Within DFT-r2SCAN, Na2RbPO4 (space group Pna2_1, No. 33) is found to have a shear modulus of elasticity of 24 GPa and a modulus of elasticity in tension of 62 GPa.

Within DFT-PBEsol, Rh4Ru7Li (space group P3m1, No. 156) is found to have a shear modulus of elasticity of 123 GPa and a modulus of elasticity in tension of 316 GPa.